First-principles data

| Compound | Functional | Result |
|---|---|---|
| Fm-3m Au(100) on P42/mnm CoF2(110) | r²SCAN+rVV10 | smallest cross-interface atomic separation 2.47 Å; interface dipole -0.52 eV |
| niobium diarsenide (10-1) (C2/m)/calcium metaborate (101) (Pbcn) stack | r²SCAN+rVV10 | smallest cross-interface atomic separation 1.94 Å; interface dipole 0.83 eV |
| P63/mcm Ti5Si3(10-10) on Cmcm MgTi2O5(001) | r²SCAN+rVV10 | smallest cross-interface atomic separation 1.90 Å; interface dipole -0.17 eV |
| P63/mmc Os(0001) on Pn-3m SiC2N4(111) | r²SCAN+rVV10 | smallest cross-interface atomic separation 2.17 Å |
| praseodymium(0001) (P63/mmc)/cadmium selenide (11-20) (P63mc) stack | r²SCAN+rVV10 | smallest cross-interface atomic separation 2.87 Å; interface dipole -1.05 eV |
| PdHg(101) (P4/mmm)/vanadium pentoxide (001) (P21/m) stack | r²SCAN+rVV10 | smallest cross-interface atomic separation 2.10 Å; interface dipole -2.58 eV |
| P63/mmc Cr2AlC(0001) on Pbca ZnAs(001) | r²SCAN+rVV10 | smallest cross-interface atomic separation 2.40 Å; interface dipole -0.19 eV |
| titanium disilicide (111) (Fddd)/hafnium trisulfide (001) (P21/m) stack | r²SCAN+rVV10 | smallest cross-interface atomic separation 2.31 Å; interface dipole -0.23 eV |